InAlPAs (P3m1, No. 156) | HSE | calculated band gap: 1.41 eV